When a surface W atom (bonded to H and 10 W, and to C of the adsorbate; level with the adsorbate-free surface's top heavy atom) beside intact adsorbed (benzene)(1,3-cyclohexadiene)ruthenium on bare W(110) surface (at a coverage of 0.88/nm²) is calculated with r²SCAN+rVV10 (remark: partly dissociated, with a bond stretched by over 18%), the bond distance R(W–H) is 2.05 Å, the shortest W–W bond is 2.66 Å, the longest W–W bond length is 3.18 Å and the W–C bond length to the adsorbate is 2.28 Å.